DFT results

| formula | system | method | silicon–germanium separation along the bond to the leaving group [Å] |
|---|---|---|---|
| the intermediate in the aqueous oxidation of the Si-Ge bond of Si(OH)F2-GeH3 (a cluster model of SiGe) by HO2⁻ | 3 further explicit waters, etchant at 1 mol/L, multistep oxidation; at this point: adduct | B3LYP-D4/C-PCM | 2.416 |